First-principles data

With DFT-HSE06, we obtain for a (0 1 0)-oriented Ca2PdCuAl4 surface (Amm2) (d_slab = 10.4 Å) a density of states within about 0.2 eV of the Fermi energy of 0.399 states/eV per atom.
With rVV10, we obtain for the Pd_Rh defect in RhTeBr (P3m1) (on 1 of 9 sublattice sites) a computed electronic gap between occupied and empty levels of 0.000 eV.
Calculations on dimanganese arsenide (F-43m) with PBEsol+SOC (remark: doubtful) yield a computed band gap Eg of 0.00 eV.
With DFT-PBEsol, we obtain for the Cd_Al defect in Nb6WAl (Pm-3) (on 1 of 4 sublattice sites) a ΔE_sub of 1.37 eV.